N_O + H near the interface of amorphous HfO<sub>2</sub> on amorphous In<sub>3</sub>GaZn<sub>2</sub>O<sub>8</sub>, within non-crystalline In<sub>3</sub>GaZn<sub>2</sub>O<sub>8</sub>, 2.6 Å from interface no. 1 / HSE06 (remark: one site in one model; not checked against measurements) / binding energy (positive if bound) relative to interstitial H 6.3 Å into the amorphous In3GaZn2O8 (Fermi level at the CBM of amorphous In3GaZn2O8): 0.68 eV